DFT results

Crystal  Space group  Case  Method  Result
ordered In0.5Ga0.5S  P-3m1  two-dimensional crystal, 2-layer stack  PBE+D3(BJ)  mean nearest-neighbour distance 2.443 angstrom; thickness excluding van der Waals radii 12.86 angstrom; average layer spacing d_avg 8.033 angstrom
ordered TaSnSe2.5S1.5  -  two-dimensional crystal  r2SCAN  mean nearest-neighbour distance 2.558 angstrom; thickness excluding van der Waals radii 3.141 angstrom; a-axis lattice constant 7.235 angstrom; unit-cell parameter b 13.39 angstrom; average bond length from S to its 3 closest atoms 2.553 angstrom; average bond length from Se to its 3 closest atoms 2.679 angstrom
TiGeO4  Pmn21  (100) surface, 5.8 Å film  PBEsol  mean nearest-neighbour distance 1.806 angstrom; height difference between the highest and lowest nuclei in the film 5.621 angstrom; smallest interatomic separation 1.785 angstrom
AgAl  -  film, in (11-20) orientation,, ≈9 Å thick, Al → In substitution at the outermost Al sites  PBE  mean nearest-neighbour distance 2.770 angstrom; thickness excluding van der Waals radii 8.269 angstrom; dNN between a substituted site and the rest of the film 2.905 angstrom
HgTe  -  (110) film, about 12 Å thick, with S for the outermost Te  PBEsol  mean nearest-neighbour distance 2.656 angstrom; thickness excluding van der Waals radii 8.747 angstrom; dNN between a substituted site and the rest of the film 2.542 angstrom
BaSn  Cmcm  (001) surface, 9.4 Å film  PBE  mean nearest-neighbour distance 3.312 angstrom; height difference between the highest and lowest nuclei in the film 7.417 angstrom; smallest interatomic separation 2.923 angstrom
LiZrNbCu  Pmm2  (010) surface, 10.9 Å film  PBE  mean nearest-neighbour distance 2.629 angstrom; height difference between the highest and lowest nuclei in the film 9.882 angstrom; smallest interatomic separation 2.377 angstrom
Sc3BiS2Se2Te2  -  two-dimensional crystal  LDA  mean nearest-neighbour distance 2.645 angstrom; thickness excluding van der Waals radii 6.455 angstrom; a-axis lattice constant 3.833 angstrom; unit-cell parameter b 6.804 angstrom; average bond length from Bi to its 6 closest atoms 2.967 angstrom; average bond length from Sc to its 6 closest atoms 2.684 angstrom
TaWN2  P-6m2  (11-20) surface, 5.8 Å thick layer  PBE  mean nearest-neighbour distance 2.099 angstrom; height difference between the highest and lowest nuclei in the film 4.228 angstrom; smallest interatomic separation 2.043 angstrom
NbWO4  -  film, in (100) orientation,, ~11 Å thick ({110} of the parent tetragonal lattice), outermost O replaced by Se  PBE  mean nearest-neighbour distance 2.074 angstrom; thickness excluding van der Waals radii 11.71 angstrom; dNN between a substituted site and the rest of the film 2.629 angstrom
Li2ClF  P4/mmm  (110) surface, 7.1 Å thick layer  r2SCAN  mean nearest-neighbour distance 2.127 angstrom; height difference between the highest and lowest nuclei in the film 5.287 angstrom; smallest interatomic separation 1.884 angstrom
1T-HfSe2  P-3m1  two-dimensional crystal, 3-layer stack  r²SCAN+D3(BJ)  mean nearest-neighbour distance 2.663 angstrom; thickness excluding van der Waals radii 15.55 angstrom; average layer spacing d_avg 6.222 angstrom
TaWO4  Cmmm  (010) surface, 3.6 Å thick layer  PBE  mean nearest-neighbour distance 1.977 angstrom; height difference between the highest and lowest nuclei in the film 2.642 angstrom; smallest interatomic separation 1.919 angstrom
AuCuSn8  C222  (010) surface, 17.7 Å thick layer  PBE  mean nearest-neighbour distance 2.792 angstrom; height difference between the highest and lowest nuclei in the film 14.59 angstrom; smallest interatomic separation 2.729 angstrom
ZrN  P63/mmc  (10-10) surface, 5.5 Å thick layer  PBEsol  mean nearest-neighbour distance 2.189 angstrom; height difference between the highest and lowest nuclei in the film 3.937 angstrom; smallest interatomic separation 2.167 angstrom
scheelite-type YVO4  -  (001) surface, 8.5 Å thick layer  PBE  mean nearest-neighbour distance 1.825 angstrom; height difference between the highest and lowest nuclei in the film 7.452 angstrom; smallest interatomic separation 1.706 angstrom
ordered In0.4Ga0.4Al0.2P  R3m  (11-20) surface, 7.9 Å thick layer  PBEsol  mean nearest-neighbour distance 2.372 angstrom; height difference between the highest and lowest nuclei in the film 6.792 angstrom; smallest interatomic separation 2.323 angstrom
SrPd2As2  I4/mmm  (100) surface, 6.7 Å thick layer  PBE  mean nearest-neighbour distance 2.649 angstrom; height difference between the highest and lowest nuclei in the film 4.766 angstrom; smallest interatomic separation 2.476 angstrom
Mo2S3Se  Pm  sheet, 4 layers  r²SCAN+D3(BJ)  mean nearest-neighbour distance 2.419 angstrom; thickness excluding van der Waals radii 22.16 angstrom; average layer spacing d_avg 6.299 angstrom
Ag  Fm-3m  (111) surface, 4.8 Å film  PBE  mean nearest-neighbour distance 2.905 angstrom; height difference between the highest and lowest nuclei in the film 2.360 angstrom; smallest interatomic separation 2.905 angstrom
Au  -  film, in (001) orientation,, ≈10 Å thick, Au → Pt substitution at the outermost Au sites  PBE  mean nearest-neighbour distance 2.867 angstrom; thickness excluding van der Waals radii 8.084 angstrom; dNN between a substituted site and the rest of the film 2.849 angstrom
rhombohedral NiS  -  (11-20) surface, 9.4 Å thick layer  PBEsol  mean nearest-neighbour distance 2.181 angstrom; height difference between the highest and lowest nuclei in the film 8.055 angstrom; smallest interatomic separation 2.161 angstrom
CsGaSe3  P21/c  (010) surface, 12.8 Å thick layer  PBEsol  mean nearest-neighbour distance 2.629 angstrom; height difference between the highest and lowest nuclei in the film 11.10 angstrom; smallest interatomic separation 2.377 angstrom
TaSnS4  P2/m  two-dimensional crystal, 2-layer stack  PBE+D3(BJ)  mean nearest-neighbour distance 2.486 angstrom; thickness excluding van der Waals radii 8.580 angstrom; average layer spacing d_avg 5.668 angstrom